Simulation summary

compound	space group	case	method	result
KNbO3	Amm2	+2.4% biaxial strain in the (001) plane, other dimensions held	WC	energy relative to the unstrained structure 16.99 meV/atom; average of the two in-plane principal stresses (tension taken as positive) 8.228 GPa
Pd2AsTe	P-6m2, hexagonal	-	SCAN	cell volume per atom 19.2 Å3/atom
Ga4PAs2Sb	I-42m, tetragonal	-	DFT (PBEsol)	formation energy per atom -0.27 eV per atom
Ba2Cu2In	Immm, orthorhombic	-	PET-MAD-S 1.6 (machine-learned potential)	formation energy per atom -0.18 eV per atom
W2MoSi	Ama2, orthorhombic	-	DFT (PBEsol)	calculated Eg 0.00 eV
Ti2InN	P63/mmc, hexagonal	-	AM05	electronic density of states near the Fermi level (within about 0.2 eV) 0.544 states/eV per atom
Ba2ScAsS3O3	Fmm2	-	r2SCAN meta-GGA	calculated density 4.598 g/cm3; mean nearest-neighbour distance 2.249 Å; a 7.569 Å; unit-cell edge length b 9.845 Å; c 10.44 Å; mean O–neighbor distance (2 nearest neighbors) 2.047 Å
MgHg3S2Te2	R3m, rhombohedral	+2% (0001) biaxial strain	vdW-DF2	lowest q = 0 optical phonon frequency ν_opt (minus sign if imaginary) 16.43 1/cm
RbKLi2Se2	P4mm, tetragonal	-	PBEsol+D3(BJ)	formation energy per atom -1.38 eV per atom
ScCu4Al	F-43m, cubic	-	r2SCAN meta-GGA	electronic density of states near the Fermi level (within about 0.2 eV) 0.150 states/eV per atom
B3AlAsSb3	P3m1, trigonal	-	PET-OMAD-S (machine-learned potential)	VRH shear modulus G 45.65 GPa; E_Hill 116.4 GPa; C11 134.0 GPa; C12 52.71 GPa; C13 52.96 GPa; C33 203.8 GPa
Pt2NiSi6	P-3m1, trigonal	-	AM05	formation energy per atom -0.46 eV per atom